Calculated properties

r²SCAN run on WSi2 (I4/mmm), free-standing 1.14 nm thick (110) film, 5 atomic layers, with 5.6 Cl atoms/nm² adsorbed in an ordered layer on the top face (remark: not checked against measurements) finished: chlorine adsorption energy ΔE_ads per adatom (referenced to ½ Cl2, negative if favorable, without zero-point correction) = -2.25 eV
PBEsol on rescaled r2SCAN geometries run on niobium arsenide NbAs (#109), self-supporting film (orientation (112), thickness 1.13 nm), 10 atomic layers, unlike faces with the top one Nb-terminated, with 3.2 Cl atoms/nm² adsorbed in an ordered layer on the top face (remark: not checked against measurements) finished: chlorine adsorption energy ΔE_ads per adatom (referenced to ½ Cl2, negative if favorable, without zero-point correction) = -3.25 eV